{"formula": "CsCl-type TiRu", "xc": "rMS-RPBEl", "DOS near EF (about ±0.4 eV) [states/eV per atom]": 0.250}
{"formula": "triclinic Zn₅Te₂SSe₂", "sg": "P1", "xc": "PET-MAD-S 1.6 (machine-learned potential)", "ΔHf [eV per atom]": -0.77}
{"formula": "rhombohedral Zr₈C₅N₃", "sg": "R-3m", "xc": "HSE06", "DOS near EF (about ±0.4 eV) [states/eV per atom]": 0.188}
{"formula": "tetragonal LaCrFeP₂", "sg": "I-4m2", "xc": "r2SCAN", "cell length a [Å]": 3.751, "c lattice constant [Å]": 12.03}